{"compound": "Mg6Se5S", "space_group": "C2/m", "system": "Se on S's site, in the growth that favours it most", "method": "r2SCAN with HSE06 band edges", "formation energy with Fermi level at valence band top (charge +2) [eV]": 0.56, "formation energy with Fermi level at valence band top (charge 0) [eV]": -0.05}
{"compound": "ThNF (thorium nitride fluoride)", "space_group": "R-3m", "system": "Nb_Th", "method": "r2SCAN with HSE06 band edges", "remark": "further charges may be stable", "unpaired electrons (charge +1)": 0.00, "unpaired electrons (charge 0)": 1}
{"compound": "YIr6Ge3Si(10-10) surface", "space_group": "P-6m2", "system": "top layer a half-occupied layer of Ir, then Y and, on the other side, top layer a half-occupied layer of Ir, then 2 Ge", "method": "DFT-r2SCAN", "mean surface energy [J/m²]": 2.20, "mean tensile surface stress averaged over directions [N/m]": 2.6}
{"compound": "In6TeO12", "space_group": "R-3", "system": "interstitial H", "method": "DD-RSH-CAM", "transition level above valence band (+1/0) [eV]": 3.93, "transition level below conduction band (+1/0) [eV]": 0.01}
{"compound": "Sc5ZrIn6", "space_group": "Immm", "system": "(100) surface, ending in Sc5ZrIn6 over Sc5ZrIn6", "method": "DFT-r2SCAN", "outer atoms move out from slab middle (Sc) [Å]": 0.04, "outer atoms move out from slab middle (In) [Å]": 0.04, "outer atoms move out from slab middle (Zr) [Å]": -0.07}
{"compound": "Nb3Se2S2", "space_group": "P6_3/m", "system": "randomly substituted solid solution", "method": "DFT-r2SCAN", "formation energy [eV/atom]": -1.16}
{"compound": "Sc1.75Gd0.25O3", "space_group": "Ia-3", "system": "random alloy", "method": "DFT-r2SCAN", "mean nearest neighbour distances (Sc–O) [Å]": 2.13, "mean nearest neighbour distances (Gd–O) [Å]": 2.27}
{"compound": "ordered MoSe0.5S1.5", "space_group": "P3m1", "method": "r2SCAN+rVV10 with HSE06 band edges", "remark": "only lower bounds", "p type limit above valence band [eV]": -1.23, "n type limit below conduction band [eV]": -1.19}